Computed values

We ran r2SCAN meta-GGA on a Ga atom (bonded to 4 O; 3.92 Å from the defect) at an O vacancy holding one H (charge -1; as H on metal; the missing O was bonded to 1 Ga and 3 Zn; nearest metals Zn at 2.0 Å, Ga at 2.2 Å, Zn at 2.5 Å, Zn at 2.5 Å and Zn at 2.7 Å) in InGaZnO4 (amorphous, low density, 5.53 g/cm³) (remark: not checked against measurements; a learned potential made the glass; it may ionize in a larger cell; metals trap two of the electrons, and in HSE06 such forms are almost never as stable as charge +1; without the cell's charged background, about 0.2 eV higher per unit of positive charge; with the core hole its sign may differ) and found that its initial-state Ga 1s binding-energy shift (relative to its element's mean in the defect-free film) is 0.26 eV and its initial-state Ga 1s binding-energy shift (relative to the same atom without the defect) is 0.13 eV.